Simulation summary

Calculations on Ba3CaCo2Na2N2 (Fmmm) with DFT-r2SCAN yield a mean distance from Ca to its 2 nearest neighbours of 2.783 Å. With DFT-r2SCAN, we obtain for Ca3CdZn2N2As2 (Pm) a mean distance from Ca to its 2 nearest neighbours of 2.447 Å and a mean distance from Cd to its 2 nearest neighbours of 2.466 Å.